First-principles data

At the DFT (PBE) level, WMo₃O₁₂ in Pm (+5.4% shear deformation between [100] and [001]) shows a me* of 0.90 mₑ. According to MACE-MPA-0 (machine-learned potential), Li₂IrFeO₄ in R-3m (remark: without LO-TO splitting) has a highest phonon wavenumber at q = 0 (without LO–TO splitting) of 541 cm^-1. According to SevenNet-l3i5 (machine-learned potential), perovskite-type Mn4C in Pm-3m (-2% biaxial strain in the (111) plane) has a mean atomic volume of 10.4 Å³ per atom. According to PET-OMat-S (machine-learned potential), ZrRuSi2 in Pmn21 has a lowest ω_opt(Γ) (< 0 if imaginary) of 69.73 cm^-1. At the rSCAN level, YNbSe2Te2 in P-6m2 (at 8 GPa) shows a density of states N(E) averaged over approximately EF ± 0.2 eV of 0.864 states/eV per atom. According to DFT (PBEsol), Ge3N4 in I-43d has a mean atomic volume of 11.3 Å³ per atom. At the GFN1-xTB (tight binding) level, Mo₃TiSe₈ in Pmm2 shows a calculated bandgap of 0.00 eV. At the PBE+D3(BJ) level, Ge₂N₂O in Cmc2₁ (under biaxial strain of +2.4% in the (100) plane) shows a calculated minimum direct band gap of 2.388 eV. According to DFT (LDA), InGaAs₂ in R-3m has a lowest ω_opt(Γ) (< 0 if imaginary) of 84.04 cm^-1. According to PET-OMAD-S+D3(BJ) (machine-learned potential), α-sodium disulfide (under biaxial strain of +2.4% in the (0001) plane) has a strain-induced change in total energy of 5.279 meV atom⁻¹ and an average in-plane stress (tensile positive) of 1.608 GPa. At the PW91 level, a sheet of HfSSe (strained +2.4% along both in-plane axes) (remark: doubtful) shows an electron affinity (EA) of 4.99 eV. According to DFT (PBE), MnCu3 in Pm-3m (remark: not the ground state) has a net spin moment of 1.00 μB/atom. At the MEAM (force field) level, rock-salt NbC in Fm-3m (-2.4% biaxial strain in the (001) plane) (remark: without LO-TO splitting) shows a highest phonon wavenumber at q = 0 (without LO–TO splitting) of 565 cm^-1. Measurements on unstrained NbC (Fm-3m) find a zone-centre TO phonon of 17 THz (zone-centre optical mode, TO and LO not distinguished). According to DFT (PBE), wurtzite indium nitride in P6₃mc (under biaxial strain of -0.75% in the (10-10) plane) has a unit-cell edge length c of 5.734 Å, a volumetric mass density of 6.756 g/cm^3, an average nearest-neighbor distance of 2.173 Å, a min. N–1NN distance of 2.173 Å, a maximum distance from N to its first-shell neighbors of 2.180 Å and an out-of-plane strain normal to (10-10) of 0.654 %. As measured, unstrained InN (hexagonal, P63mc) has a = 3.54, c = 5.705 Å and a density of 6.88 g/cm³ (298 K). According to optB88-vdW, BiGaN₂ in R-3m has a density of states N(E) averaged over approximately EF ± 0.2 eV of 0.064 states/eV per atom, a VRH shear modulus G of 44.63 GPa, a VRH Young's modulus of 120.9 GPa, a C11 of 199.6 GPa, a C12 of 116.5 GPa and a C13 of 87.36 GPa. At the DFT (PBEsol) level, MgCu₂Te₃ in P3m1 shows a density of states N(E) averaged over approximately EF ± 0.4 eV of 0.574 states/eV per atom.